{"formula": "N₂ adsorbate on Si(111) with a complete Si–Cl termination layer", "case": "undissociated, 0.87 molecules/nm²", "xc": "r2SCAN+rVV10", "net QTAIM charge of the adsorbate [e]": 0.00, "adsorption-induced vacuum level shift [eV]": 0.00}
{"formula": "SiHMe3 adsorbed on bare Cu2O(111)", "case": "coverage 0.81 per nm², reacted: split into SiC3H9 (on O) and OH (with O from the surface, unbound), 1 Si-H bond opened", "xc": "rev-vdW-DF2//r2SCAN+rVV10", "remark": "not checked against measurements; other products may be lower", "reactive adsorption energy from the gas (negative if exothermic) [eV]": -2.16}
{"formula": "Ce-substituted Pca2₁ ZrO₂, 12.5% of cation sites", "case": "biaxially strained (-2%) (111) film, single Zr₂₈Ce₄O₆₄ SQS, coherent polarization reversal, O-crossing path through Pbcm (cation planes traversed)", "xc": "r2SCAN+rVV10", "remark": "not checked against measurements", "energy barrier to polarisation reversal, ΔE_b [meV per formula unit]": 118.2, "energy of the polarization-reversed state with respect to the starting state, for a fixed dopant arrangement [meV per formula unit]": 6.5, "switched charge density along c divided by two (P_s) [μC cm⁻²]": 69.2, "spontaneous polarization in the film thickness direction [μC cm⁻²]": 41.2}
{"formula": "Pb-substituted perovskite SrTiO₃ (4 Pb on Sr sites per 8 formula units)", "case": "one SQS supercell relaxed to zero stress, P42mc symmetry, a_pc ≤ b_pc ≤ c_pc, monodomain, fixed-strain response at T = 0 K", "xc": "r2SCAN+rVV10 with PBEsol's Born charges and ε∞", "remark": "this method missed its lab check; the cell is polar, so this may be a frozen ferroelectric's response; omits the quantum motion that keeps real SrTiO3 non-polar", "b-axis large-signal dielectric constant κ for a ±1 MV/cm field swing": 165, "induced dipole moment per unit volume along b in a 1 MV/cm field [μC cm⁻²]": 14.49, "stored energy density U under an electric field of 1 MV/cm along b [J/cm³]": 6.82}
{"formula": "the gas-phase oxidative addition IrCp + HCl → IrHCpCl", "xc": "ωB97X-D3(BJ)", "Cl···H separation in the product after cleavage of this bond [Å]": 2.70, "product Mayer bond order for the broken chlorine–hydrogen bond": 0.00, "newly formed Ir–Cl bond distance in the product [Å]": 2.26, "MBO of the newly formed Ir–Cl bond in the product": 0.93, "newly formed Ir–H bond distance in the product [Å]": 1.60, "MBO of the newly formed Ir–H bond in the product": 0.93}
{"formula": "wurtzite aluminium nitride", "sg": "P6₃mc", "case": "Hf–vacancy defect pair (Hf(Al)–Vac(Al)), charge 0, spin 1, about Cs symmetry, nucleus: N with 3 Al at 1.87 to 1.89 Å, with the most spin, mean of 2 alike", "xc": "PBEsol on HSE06 geometries", "isotropic part of the nitrogen-14 hyperfine tensor [MHz]": 10.5, "¹⁴N dipolar HFCC A_dip (A∥ = A_iso + 2A_dip) [MHz]": 16.1, "¹⁴N nuclear quadrupole coupling constant [MHz]": 4.67, "net unpaired spin inside the atomic Voronoi polyhedron [electrons]": 0.718}
{"formula": "Si–Si bond cleavage in the silicon cluster model SiH₃-SiH₃ by HF₂⁻ in aqueous solution", "case": "6 more waters included explicitly, 1 mol dm⁻³ etchant, proceeds directly with no adduct", "xc": "ωB97M-V/SMD//B3LYP-D4", "remark": "this method missed its lab check", "electronic energy of the entrance-channel complex relative to the separated-reactant asymptote [kJ mol⁻¹]": -6.3, "electronic energy of the transition state relative to the separated reactants (Si-F forms, Si-Si breaks and 2 H transfers) [kJ/mol]": 71.9, "electronic energy change from the isolated reactants to the product complex [kJ mol⁻¹]": -114.3}
{"formula": "amorphous indium gallium zinc oxide with an atomic ratio of In:Ga:Zn = 2:3:1", "case": "O atom (bonded to 1 In and 2 Ga at 1.83 to 2.12 Å), non-defective cell, melt-quench realization 7", "xc": "r2SCAN meta-GGA", "remark": "such values missed their lab check; a learned potential made the glass", "NQCC C_Q for ¹⁷O [MHz]": 5.38, "EFG asymmetry parameter η": 0.52}